Calculated properties

Calculations on Ba on Bi's site in rhombohedral Bi2Te3 (space group R-3m) with HSE06 hybrid DFT yield a distance from the Ba atom to its nearest neighbour, Te (charge +1) of 3.34 Å, a displacement of the Ba atom from the lattice site (charge +1) of 0.32 Å, a distance from the Ba atom to its nearest neighbour, Te (charge -1) of 3.36 Å and a displacement of the Ba atom from the lattice site (charge -1) of 0.05 Å.